DFT results

According to DFT (r2SCAN), the La4InTe3(1 0 0) surface (No. 139) (12.8 Å film) has a surface energy of 0.5 J/m2. According to hybrid DFT (HSE06), the (010) surface of In2B2PAs3 (Cm) (3.7 Å film) (remark: doubtful: it includes the strain energy of another functional's geometry) has a surface energy of 0.2 J/m2. According to hybrid DFT (HSE06), the FeB-type titanium monoboride(1 1 0) surface (8.1 Å film) (remark: doubtful: it includes the strain energy of another functional's geometry) has a surface energy of 3.4 J/m2. At the optPBE-vdW level, the (10-10) surface of CoPtCu4 (P-3m1) (9.0 Å film) (remark: doubtful: it includes the strain energy of another functional's geometry) shows a surface energy of 1.6 J/m2. At the DFT (r2SCAN) level, the IrRh2CoAl4(11-20) surface (No. 166) (10.4 Å film) shows a surface energy of 2.1 J/m2. At the PET-OMat-S (machine-learned potential) level, the HfFe4Ge6(0 0 1) surface (No. 121) (13.0 Å film) shows a surface energy of 1.6 J/m2. At the HSE12s level, the Ni2CuSn4(0001) surface (No. 166) (8.6 Å film) (remark: doubtful: it includes the strain energy of another functional's geometry) shows a surface energy of 0.9 J/m2. According to MACE-MPA-0 (machine-learned potential), the (110) surface of CaMgLa2 (P4mm) (10.4 Å film) has a surface energy of 0.6 J/m2. According to DFT (r2SCAN), the Ni7In3(1 0 0) surface (No. 12) (6.5 Å film) has a surface energy of 1.5 J/m2. According to optPBE-vdW, the TaW2Mo8(0 0 1) surface (No. 12) (11.9 Å film) (remark: doubtful: it includes the strain energy of another functional's geometry) has a surface energy of 3.3 J/m2. At the DFT (r2SCAN) level, the MgLa3Y2(1 0 1) surface (No. 123) (10.6 Å film) (remark: doubtful: it includes the strain energy of another functional's geometry) shows a surface energy of 0.9 J/m2. According to DFT (PBEsol), the VPd3(0001) surface (No. 194) (6.6 Å film) has a surface energy of 1.9 J/m2. At the HISS level, the CoPt4Ni4(1 0 0) surface (No. 139) (4.0 Å film) (remark: doubtful: it includes the strain energy of another functional's geometry) shows a surface energy of 1.8 J/m2. According to hybrid DFT (HSE06), the SrMgLaIn(1 1 0) surface (No. 99) (5.6 Å film) (remark: doubtful: it includes the strain energy of another functional's geometry) has a surface energy of 0.7 J/m2. At the hybrid DFT (HSE06) level, the RhAsS(0 1 0) surface (No. 31) (9.4 Å film) (remark: doubtful: it includes the strain energy of another functional's geometry) shows a surface energy of 2.0 J/m2. According to GAM, the VAlF5(0 0 1) surface (No. 71) (11.3 Å film) (remark: doubtful: it includes the strain energy of another functional's geometry) has a surface energy of 1.0 J/m2. At the DFT (PBEsol) level, the ordered MgSe0.5Te0.5(11-20) surface (No. 166) (10.0 Å film) shows a surface energy of 0.7 J/m2. According to HSEsol, the MgSbSe2I(1 0 0) surface (No. 12) (19.8 Å film) (remark: doubtful: it includes the strain energy of another functional's geometry) has a surface energy of 0.2 J/m2. According to DFT (PBEsol), the HfNiGe2(1 0 0) surface (No. 129) (7.6 Å film) has a surface energy of 1.8 J/m2. At the DFT (PBEsol) level, the InB3N4(11-20) surface (No. 156) (6.9 Å film) shows a surface energy of -0.6 J/m2. At the hybrid DFT (HSE06) level, the Mg5Pd4In4(1 1 0) surface (No. 87) (8.6 Å film) (remark: doubtful: it includes the strain energy of another functional's geometry) shows a surface energy of 0.7 J/m2. According to hybrid DFT (HSE06), the ordered TlCl0.6Br0.4(0 1 0) surface (No. 12) (4.4 Å film) has a surface energy of 0.1 J/m2. According to DFT (PBEsol), the (100) surface of SrMg2PtGe (I4mm) (6.6 Å film) has a surface energy of 1.1 J/m2. According to PET-OMAD-S (machine-learned potential), the (100) surface of PbTe3 (P4/nmm) (13.4 Å film) has a surface energy of 0.3 J/m2.